formula & symmetry & theory & result \\
\hline
CaFe$_{2}$O$_{4}$ & I4$_{1}$/amd & MS2 & effective mass of electrons 2.43 m0 \\
Ni$_{4}$MnAl$_{3}$ & Im$\bar{3}$m & PBE & formation energy from the elements -0.5 eV/atom \\